Calculated properties

When Sn substituting for Ga (site 5 of 5) in Ga5Al2Sb7 (Cm) (1 in 15) is calculated with MACE-MPA-0+D3(BJ) (machine-learned potential), the substitution energy is 0.45 eV.
We ran PET-OMat-S (machine-learned potential) on an aluminum dopant on a nickel site in Hf4NiSi (P4/mcc) (site fraction 1/4) and found that its substitution energy is 0.35 eV.